Calculated properties

Crystal  Space group  Theory  Result
VSSe  Cm  LDA  net magnetization 0.18 Bohr magnetons per atom
TiSHCl  R3m  mBJ  hole effective mass m_h* harmonically averaged over directions 1.067 m_e; median of the energy distribution of optical transitions 4.578 eV